An ordered monolayer of the carboxylic acid C7H6O2 (R-COOH → RCOO* + ½ H2, R = phenyl) on bare Ti(0001) (4.49 molecules per nm², 2 per cell) was studied in r²SCAN+rVV10 on rev-vdW-DF2 geometries (remark: not checked against measurements; r2SCAN+rVV10's magnetism here may be an artefact), where its work function of the uncoated surface equals 4.63 eV. Within optB88-vdW on rev-vdW-DF2 geometries, an ordered monolayer of the carboxylic acid C9H18O2 (R-COOH → RCOO* + ½ H2, R = octyl) on bare Rh(111) surface (5.36 molecules/nm², 1 per cell) (remark: not checked against measurements; noisy by about 0.05 eV) is found to have a work function of the uncoated surface of 5.46 eV. Within optB88-vdW on rev-vdW-DF2 geometries, an ordered monolayer of the thiol C6HF5S (R-SH → RS* + ½ H2, R = pentafluorophenyl) on bare Ag(111) surface (2.78 molecules/nm², 1 per cell) (remark: not checked against measurements; noisy by about 0.05 eV) is found to have a work function of the uncoated surface of 4.79 eV. Within optB88-vdW on rev-vdW-DF2 geometries, an ordered monolayer of the thiol C6H6S (R-SH → RS* + ½ H2, R = phenyl) on bare β-Mo2N(001) (3.69 molecules/nm², 2 per cell) (remark: not checked against measurements; r2SCAN+rVV10's magnetism here may be an artefact; noisy by about 0.05 eV) is found to have a work function of the uncoated surface of 4.15 eV. An ordered monolayer of the carboxylic acid C3H6O2 (R-COOH → RCOO* + ½ H2, R = ethyl) on bare Al(111) surface (3.63 molecules/nm², 1 per cell) was studied in BEEF-vdW on rev-vdW-DF2 geometries (remark: not checked against measurements), where its work function of the uncoated surface equals 4.29 eV. An ordered monolayer of the carboxylic acid C7H6O2 (R-COOH → RCOO* + ½ H2, R = phenyl) on bare Pd(111) surface (4.36 molecules/nm², 2 per cell) was studied in optB88-vdW on rev-vdW-DF2 geometries (remark: not checked against measurements; r2SCAN+rVV10's magnetism here may be an artefact; noisy by about 0.05 eV), where its work function of the uncoated surface equals 5.58 eV. An ordered monolayer of the phosphonic acid C18H39O3P (R-PO(OH)2 → RPO3* + H2, R = octadecyl) on bare Ta(110) surface (4.35 molecules/nm², 1 per cell) was studied in optB88-vdW on rev-vdW-DF2 geometries (remark: not checked against measurements; noisy by about 0.05 eV), where its work function of the uncoated surface equals 4.99 eV. Within optB88-vdW on rev-vdW-DF2 geometries, an ordered monolayer of the phosphonic acid C8H19O3P (R-PO(OH)2 → RPO3* + H2, R = octyl) on bare Ni(111) (3.85 molecules per nm², 1 per cell) (remark: not checked against measurements; noisy by about 0.05 eV) is found to have a work function of the uncoated surface of 5.39 eV. Within r²SCAN+rVV10 on rev-vdW-DF2 geometries, an ordered monolayer of the carboxylic acid C19H38O2 (R-COOH → RCOO* + H*, R = octadecyl, H* on a surface anion) on clean RuO2(110) surface (2.55 molecules/nm², 1 per cell) (remark: not checked against measurements; r2SCAN+rVV10's magnetism here may be an artefact) is found to have a work function of the uncoated surface of 5.60 eV. An ordered monolayer of the carboxylic acid C7H6O2 (R-COOH → RCOO* + ½ H2, R = phenyl) on bare θ-TaN(0001), ending in Ta (3.36 molecules per nm², 1 per cell) was studied in rev-vdW-DF2 (remark: not checked against measurements), where its work function of the uncoated surface equals 5.27 eV. Within rev-vdW-DF2, an ordered monolayer of the carboxylic acid C9H18O2 (R-COOH → RCOO* + ½ H2, R = octyl) on bare WC(0001), ending in W (3.9 molecules/nm², 2 per cell) (remark: not checked against measurements) is found to have a work function of the uncoated surface of 5.13 eV. Within optB88-vdW on rev-vdW-DF2 geometries, an ordered monolayer of the carboxylic acid C8H8O2 (R-COOH → RCOO* + ½ H2, R = benzyl) on bare Ru(0001) surface (3.97 molecules/nm², 2 per cell) (remark: not checked against measurements; noisy by about 0.05 eV) is found to have a work function of the uncoated surface of 5.32 eV.